Calculated properties

Formula  Space group  Case  Theory  Result
AlRu  Pm-3m  free-standing 1.9 nm thick (110) film, slab of 9 atomic layers, ordered N adlayer (7.9 atoms/nm²) on the top surface  r2SCAN meta-GGA  separation of atomic planes 1 and 2 from the top after relaxation 2.159 Å; separation of atomic planes 2 and 3 from the top after relaxation 2.099 Å; separation of atomic planes 3 and 4 from the top after relaxation 2.115 Å
Si substituting for Se in free-standing monolayer 2H-MoSe2  -  -  r2SCAN+rVV10  charge state with the lowest formation energy at midgap EF 0.00 e